formula	symmetry	case	theory	remark	result	measured
ZnO	Pm-3n, No. 223	-	GGA-PBEsol	-	crystallographic density D_x 4.67 g cm⁻³; E_compound − E_competing phases 89 meV per atom	ZnO (P63mc): density = 5.6 g/cm³ (pigment)
ordered PdHg0.75Cd0.25	I4/mmm, No. 139	(100) surface plane	r²SCAN	-	work function Φ 4.36 eV	-
Zn7Mo16TcO56	P1, No. 1	-	r²SCAN	the magnetic order is undecided	net magnetization 0.04 μB per atom	-
MnTaN2	Cmcm	-	r²SCAN	-	net magnetization 0.00 μB per atom	-
Ru2ZrSi	Fm-3m	(110) surface	r²SCAN	-	work function Φ 4.01 eV	-
CsKPd	Pnma, No. 62	-	r²SCAN	-	formation energy from the elements 0.05 eV per atom	-
Lu4Bi2Mg5Ge5O24	I-42d, No. 122	-	r²SCAN	-	calculated direct gap E_g^dir 3.47 eV	-
Eu6TeO12	R-3, No. 148	-	r²SCAN	-	bulk modulus 139 GPa	-
ScCoSi	P-62m, No. 189	-	r²SCAN	-	shear modulus 78 GPa; Young's modulus 194 GPa	-
NaBiS2	R-3m	-	r2SCAN+rVV10	-	volume per atom 23.5 A^3/atom	-
VW8	I4/mmm	-	r²SCAN	-	volume per atom 15.6 A^3/atom	-
Pa2C	P-3m1, No. 164	-	r²SCAN	the magnetic order is undecided	net magnetization 0.38 μB per atom	-
Ag2BiCuAl4O12	Pmmm, No. 47	-	r²SCAN	-	formation energy from the elements -1.91 eV per atom	-
Pd6Sn2B	Fm-3m, No. 225	-	r²SCAN	-	formation energy from the elements -0.41 eV per atom	-
Ba8NiPt7Si8	R3, No. 146	-	r²SCAN	-	net magnetization 0.00 μB per atom	-
Co2RuAl2Te	P4/nmm, No. 129	-	r²SCAN	-	volume per atom 16.6 A^3/atom	-